Simulation summary

* MnNi2Sb [P63/mmc]: DFT (r2SCAN) computed band gap 0.0 eV
* Mn3MoO8 [No. 10], -2% biaxial strain in the (001) plane: DFT-PBE computed band gap 0.0 eV
* t-zirconium dioxide: HSE06@PBE computed band gap 6.1 eV; vs experiment: band gap 5.8 eV (tetragonal)
* 3C-gallium phosphide: PW91 hole mass (harmonic mean over directions) 0.210 m_e; vs experiment: hole mass 0.67 m_e (sphalerite)